Calculated properties

Li$_4$Sr$_3$Si$_2$N$_6$ in C2/m / DFT (r2SCAN) / heat of formation: -1.00 eV atom⁻¹